Formula & System & Method & Remark & Thickness from atomic positions (z$_{max}$ − z$_{min}$) [angstrom] & Middle anion height relative to the mean metal height, up positive [angstrom] & 2D polarization P$_{z}$ (+z upward, normal to the layers) [pC/m] & Electrostatic potential difference (top vacuum minus bottom vacuum) [V] \\
\hline
an α-In2Se3-type monolayer of Ga2Se2Te (Se-Ga-Se-Ga-Te from the bottom) & relaxed from a polar start, fourfold metal below and sixfold above & DFT (LDA) & not checked against measurements; rough, as the gap is nearly or fully closed & 6.38 & 0.405 & -6.15 & -0.694 \\
α-In$_{2}$Se$_{3}$-type monolayer of Al$_{2}$Se$_{2}$Te (Se-Al-Se-Al-Te from the bottom) & relaxed from a polar starting structure with the fourfold-coordinated metal at the bottom and the sixfold-coordinated one on top & r2SCAN+rVV10 & not checked against measurements & 6.34 & 0.383 & -13.98 & -1.579 \\
α-In$_{2}$Se$_{3}$-type monolayer of Al$_{2}$S$_{2}$Se (S-Al-S-Al-Se from the bottom) & relaxed from a polar starting structure with the fourfold-coordinated metal at the bottom and the sixfold-coordinated one on top & r2SCAN+rVV10 & not checked against measurements & 5.89 & 0.336 & -19.27 & -2.176 \\